Crystal; Symmetry; Case; Theory; Remark; Result
interstitial O at the asymmetric 61.9° grain boundary (1 -5 5)/(-7 -1 1) (Σ17) in bcc Mo; -; site ranked 3 of 60 from the most stable by a learned potential, 0.71 solute atoms per nm²; LAK + Landauer transport; "the same calculation in r2SCAN missed its lab check on pure metals' clean boundaries; the solute changed the boundary's structure"; "increase in resistance-area product over the clean boundary 0.006 fΩ m²; specific resistance (resistance × area) 1.03 fΩ m²; average probability that an electron coming from the (1 5̄ 5) grain is reflected 53.2 %; average probability that an electron coming from the (7̄ 1̄ 1) grain is reflected 55.9 %; ballistic Landauer conductance per unit area 0.5292 ×10¹⁵ S/m²"
H-terminated Si(001)-(2×1) except at the reaction site; -; reaction SiH3CH3(g) → SiH3* + CH3* (dissociative adsorption) at the two atoms of one dimer (bare Ge and bare Ge), A = 2.36 nm² per surface cell; transition-state theory on r2SCAN+rVV10; this method missed its lab check on barriers; "base-10 logarithm of the per-site rate (s⁻¹, per free site) of barrier crossing from the gas at 1 Torr and 400 °C -6.2; base-10 logarithm of the per-site rate (s⁻¹, per free site) of barrier crossing from the gas at 1 Torr and 600 °C -4.3; base-10 logarithm of the per-site rate (s⁻¹, per free site) of barrier crossing from the gas at 1 Torr and 800 °C -3.1; base-10 logarithm of the per-site rate (s⁻¹, per free site) of barrier crossing from the gas at 1 Torr and 1000 °C -2.2; log10 of the rate coefficient in s⁻¹ for crossing the barrier out of the adsorbed state at 400 °C 1.2; log10 of the rate coefficient in s⁻¹ for crossing the barrier out of the adsorbed state at 600 °C 3.7"
wurtzite-structure Ga₀.₇₅Sc₀.₂₅N with 4.17% of its cation sites occupied by Lu; -; fully relaxed, single Ga₃₄Sc₁₂Lu₂N₄₈ SQS; HSE06 on r2SCAN+rVV10 geometries; this method missed its lab check; theoretical energy band gap (counting any defect levels) 3.64 eV
α-In2Se3-type monolayer of In2Se3 in its polar form; -; the polar form is taken with its fourfold metal below and sixfold above, doped by two symmetric gates, carriers at 300 K, atoms held fixed, steps are vacuum above minus below, each extrapolated to the plane midway between the outermost atoms; r2SCAN+rVV10; not checked against measurements; "potential jump when doped with 10×10¹³ h⁺/cm² -1032.1 mV; potential jump when doped with 3×10¹³ h⁺/cm² -1263.4 mV; potential jump when doped with 1×10¹³ h⁺/cm² -1329.2 mV; Δφ at zero carrier concentration -1362.1 mV; electrostatic potential difference across the stack at an electron concentration of 1×10¹³ cm⁻² -1326.5 mV; electrostatic potential difference across the stack at an electron concentration of 3×10¹³ cm⁻² -1254.7 mV"
freestanding (010)-oriented HfO₂ thin film 6 cation layers thick, cut from the ferroelectric orthorhombic Pca2_1 phase; -; c as the polar axis, 1 surface oxygen exchanged one-for-one for NH on each side per 26 Å² cell; r2SCAN+rVV10; not checked against measurements; "longitudinal surface stress along the 5.04 Å edge of the surface cell (negative if compressive) 3.02 N/m; surface stress ⊥ 5.04 Å cell edge (+ tensile, − compressive) 3.66 N/m; abs. shear surface stress (along the 5.04 Å cell axis) 3.61 N/m"
amorphous indium gallium zinc oxide with an atomic ratio of In:Ga:Zn = 2:1:2; -; "O atom (bonded to 1 In, 1 Ga and 1 Zn; 3.26 Å from the defect) at an O vacancy (charge 0; the missing O was bonded to 1 In, 1 Ga and 2 Zn; nearest metals Zn at 1.5 Å, Ga at 1.7 Å, In at 1.9 Å, Zn at 2.6 Å and Zn at 3.6 Å)"; HSE06 on r2SCAN geometries; "such values missed their lab check; a learned potential made the glass"; C_Q(¹⁷O) 3.45 MHz
ZrO₂ in the tetragonal P42/nmc phase with 6.25% cerium substitution on the cation sublattice; -; fully relaxed, single Zr₃₀Ce₂O₆₄ SQS; DFT-PBEsol; -; "pseudocubic short-axis length 5.089 Å; intermediate-length cell edge in the pseudocubic setting 5.092 Å; maximum pseudocubic lattice parameter 5.191 Å"
clean surface of InGaZnO₄ in the amorphous phase; -; As atom (bonded to 3 H, and to Zn of the surface) of intact adsorbed AsH3, surface coverage 0.86 nm⁻²; PBEsol ΔSCF on r2SCAN+rVV10 geometries; "its lab check passed, but had no case like this; one small patch, and a learned potential made the glass; its calibration, in a metal, may not carry over"; As 3d5/2 core-level binding energy (CLBE, from the surface's pre-adsorption vacuum level, aligned to one measured peak) 49.47 eV
gas-phase reaction Al(C2H5)2Cp → AlCp + CH3CH2CH2CH3; -; -; CCSD(T)//PBE0-D3(BJ); not checked against measurements; enthalpy of reaction at 298 K 13.1 kJ/mol
phosphosilicate glass (PSG) with P:Si = 1:8 (Si₃₂P₄O₇₄ model); -; reaction P=O + HF → P(F)-OH of one molecule with one P=O bond, representative site with d(P=O) = 1.45 Å, nearest-neighbour O at 1.45, 1.57, 1.57 and 1.58 Å from the attacked P, =O atom bound to 1 P; r2SCAN on r2SCAN+rVV10 geometries; "not checked against measurements; the glass is a bond-switching model"; E(pre-reaction complex) − E(empty glass) − E(free molecule) -0.65 eV
ScOsGe; P6̄2m; cell and coordinates from the r²SCAN meta-GGA; r2SCAN + Boltzmann transport with a constant mean free path; "this method missed its lab check; a component's sign depends on the scattering that is assumed; may not be converged; the bands' parts of the mean Hall coefficient nearly cancel, so unequal scattering could change even its sign; so anisotropic that a polycrystal's value can lie far from the mean; numerically unsure, as it hardly conducts in one direction"; "ordinary Hall coefficient for B ∥ a and ωcτ ≪ 1 at 295 K (RH < 0 for electrons) -10.5 ×10⁻¹⁰ m³/C; low-field ordinary Hall coefficient RH at 295 K for B ∥ c 36.6 ×10⁻¹⁰ m³/C; ordinary Hall coefficient R0 in the weak-field limit at 295 K, averaged over directions (negative for electron-like carriers) 5.22 ×10⁻¹⁰ m³/C"
surface reaction CH₃C(CH₃)OH_ads → CH₃C(CH₂)OH_ads + H_ads on single-crystal Ir(111); -; -; harmonic transition-state theory on rev-vdW-DF2; this method missed its lab check on barriers; "log10(k1/s⁻¹), forward step, T = 200 °C 8.8; log10(k1/s⁻¹), forward step, T = 300 °C 9.5; log10(k1/s⁻¹), forward step, T = 400 °C 10.0; lg(k_rev/s⁻¹) at 300 °C, site-normalised, unit coverages 6.1"